Crystal  Case  Method  Remark  Result
bare W(110)  reaction Mo(cht)(CO)3 → C10H7MoO3* + H* (by C-H scission; Mo(cht)(CO)3 = tricarbonyl(cycloheptatriene)molybdenum) at a full inhibitor layer of (dimethylamino)trimethylsilane (bound by SiMe3(NMe2) → SiC5H14N* + ½ H2; 2.0 per nm²), 1.48 nm² cell  rev-vdW-DF2//r²SCAN+rVV10  not checked against measurements; the inhibitors move aside, over an unknown barrier  transition-state energy relative to the separated reactants 1.06 eV; ΔE‡ (from the adsorbed state) 1.60 eV; change in transition-state energy on inhibition, inhibited minus uninhibited, most favourable site on each surface 6.31 eV; ΔEr for forming the adsorbed products from the non-interacting reactants 0.09 eV
gas-phase protolysis CoCp2 + HI → CoCpI + CpH  -  r²SCAN-D4//ωB97X-D3(BJ)  the same calculation in ωB97M-V missed its lab check on activation energies  transition-state enthalpy at 298 K (relative to the separated reactants, doublet path, step 2 of 2) 26.8 kJ/mol
β-Si3N4(0001) with 6.0 NH2 and 6.0 NH per nm²  band of the antisymmetric N-H stretch of weakly hydrogen-bonded NH2 bonded to Si (the lower in wavenumber of 2 such; one mode per cell) at the reacting site after the step Mo(CO)6 → Mo(CO)5* + CO, 1.5 nm² cell  r²SCAN+rVV10  not checked against measurements; the product may have lower forms  infrared band strength per cell for out-of-plane polarisation 7.3 km/mol
germanium  C interstitial, in the energetically most favorable arrangement on its migration route  HSE  the same calculation in r2SCAN missed its lab check  lowest principal elastic dipole moment at charge 0 (positive sign: defect expands the lattice) -4.0 eV; median of the three elastic dipole tensor eigenvalues for the defect with charge 0 (positive when the crystal tends to expand) 6.6 eV; largest eigenvalue of the defect force-dipole tensor at charge 0 (positive when the defect expands the lattice) 14.3 eV